SevenNet-l3i5 (machine-learned potential) run on La₂RuAlO₆ (#148) finished: c44 = 39.65 GPa
SevenNet-l3i5+D3(BJ) (machine-learned potential) run on Ba2ZrSnO6 (P4/mmm) finished: c44 = 85.82 GPa, polycrystalline Poisson's ratio ν (Hill average) = 0.244, polycrystalline longitudinal elastic wave velocity vl = 6.494 km s⁻¹, transverse wave speed cT in a polycrystalline solid = 3.778 km s⁻¹, Debye temperature ΘD from the average sound velocity = 508.4 K
PET-OMat-S (machine-learned potential) run on CuFe₇C₂ (#123) finished: c44 = 44.07 GPa
vdW-DF-cx run on Al (#225) finished: c44 = 37.17 GPa [measured: C44 28.2 GPa (fcc, 298 K)]
MACE-MPA-0 (machine-learned potential) run on RhCuAl₄ (#123) finished: c44 = 48.80 GPa
GFN1-xTB (tight binding) run on 2H-AlP finished: c44 = 30.41 GPa
MACE-MPA-0 (machine-learned potential) run on IrCu (#123) finished: c44 = 110.7 GPa, polycrystalline Poisson's ratio ν (Hill average) = 0.363, polycrystalline longitudinal elastic wave velocity vl = 4.369 km s⁻¹, transverse wave speed cT in a polycrystalline solid = 2.027 km s⁻¹, Debye temperature ΘD from the average sound velocity = 286.8 K
MACE-MPA-0 (machine-learned potential) run on TaMoN₂ (#194) finished: c44 = 141.0 GPa
SevenNet-0 (machine-learned potential) run on InPO₄ (#152) finished: c44 = 17.17 GPa, polycrystalline Poisson's ratio ν (Hill average) = 0.247, polycrystalline longitudinal elastic wave velocity vl = 3.280 km s⁻¹, transverse wave speed cT in a polycrystalline solid = 1.901 km s⁻¹, Debye temperature ΘD from the average sound velocity = 252.6 K
PET-OMAD-S (machine-learned potential) run on Pb₉Si (#160) finished: c44 = 8.85 GPa
PBEsol run on IrNi (#123), constrained to the CoNi lattice finished: c44 = 310.5 GPa, largest single-site spin moment (m_max) = 0.000 μ_B, polycrystalline Poisson's ratio ν (Hill average) = 0.332, polycrystalline longitudinal elastic wave velocity vl = 7.081 km s⁻¹, transverse wave speed cT in a polycrystalline solid = 3.554 km s⁻¹, Debye temperature ΘD from the average sound velocity = 544.2 K
PET-OMat-S (machine-learned potential) run on CrTiTaN₃ (#156) finished: c44 = 143.5 GPa, polycrystalline Poisson's ratio ν (Hill average) = 0.306, polycrystalline longitudinal elastic wave velocity vl = 6.643 km s⁻¹, transverse wave speed cT in a polycrystalline solid = 3.509 km s⁻¹, Debye temperature ΘD from the average sound velocity = 547.6 K
PET-OMat-S (machine-learned potential) run on GaAl₂N₃ (#119) finished: c44 = 164.7 GPa
LDA run on fcc Ir (Fm-3m) finished: c44 = 288.6 GPa, polycrystalline Poisson's ratio ν (Hill average) = 0.247, polycrystalline longitudinal elastic wave velocity vl = 5.676 km s⁻¹, transverse wave speed cT in a polycrystalline solid = 3.290 km s⁻¹, Debye temperature ΘD from the average sound velocity = 451.3 K [measured: C44 256 GPa (fcc, 298 K), Poisson's ratio 0.26 (fcc, 293 K), longitudinal speed of sound 5380 m/s, or 5.38 km/s (fcc, 293 K), transverse speed of sound 3042 m/s (polycrystal, 293 K), Debye temperature 420 K (cubic)]
MACE-MPA-0 (machine-learned potential) run on InCuSc2O4 (P-6m2) finished: c44 = 24.26 GPa, polycrystalline Poisson's ratio ν (Hill average) = 0.323, polycrystalline longitudinal elastic wave velocity vl = 6.374 km s⁻¹, transverse wave speed cT in a polycrystalline solid = 3.259 km s⁻¹, Debye temperature ΘD from the average sound velocity = 452.9 K
PBE run on Ge₂SSe (#166) finished: c44 = 62.97 GPa, polycrystalline Poisson's ratio ν (Hill average) = 0.194, polycrystalline longitudinal elastic wave velocity vl = 5.002 km s⁻¹, transverse wave speed cT in a polycrystalline solid = 3.082 km s⁻¹, Debye temperature ΘD from the average sound velocity = 364.3 K